Computed values

PET-MAD-S 1.6 (machine-learned potential) gives La2Au6Tl (#164) a cell volume per atom of 23.0 Å3/atom.
MACE-MPA-0 (machine-learned potential) gives Co4Fe3Ni (#115) (under 3 GPa) a cell volume per atom of 11.2 Å3/atom.